DFT results

At the r2SCAN meta-GGA level, HfGeSe (P4/nmm) shows a C_abs/V of a small sphere in water (400–700 nm) of 11 μm²/μm³ and a C_abs/V of a small sphere in water (700–1350 nm) of 6.7 μm²/μm³.

According to r2SCAN meta-GGA, In2YbP2 (#166) has a C_abs/V of a small sphere in water (400–700 nm) of 4.2 μm²/μm³ and a C_abs/V of a small sphere in water (700–1350 nm) of 4.3 μm²/μm³.